DFT results

- TiV(BO3)2 in R-3, No. 148: r2SCAN+U calculated band gap 0.8 eV
- 4H-gallium monophosphide: r2SCAN+rVV10 calculated band gap 1.7 eV [experiment: GaP (F-43m): band gap 2.3 eV (p-type)]
- HfNbV4 in R-3m, No. 166: DFT-PBE calculated band gap 0.0 eV
- MgTeO3 in R-3: DD-r2SCANH with spin-orbit coupling calculated band gap 6.0 eV
- Ca5MgB2N6 in Pmm2: DFT-r2SCAN calculated band gap 0.8 eV
- Ba4PbTe4S in R3m: r2SCAN+rVV10 calculated band gap 2.0 eV
- caesium tetraiodocadmate in C2221, No. 20: DFT-HSE06 calculated band gap 4.1 eV
- TaOBr3 in P42/mnm: r2SCAN+rVV10 calculated band gap 2.6 eV
- K3As7 in P-3, No. 147: DFT-HSE06 calculated band gap 2.4 eV
- LaAgOTe in P4/nmm, No. 129: DFT-HSE06 calculated band gap 2.5 eV
- BiI3-type erbium triiodide: DFT-HSE06 (remark: 4f levels left out) calculated band gap 3.7 eV
- Cs2Mn3Te4 in Ibam, No. 72: DFT-PBE calculated band gap 1.3 eV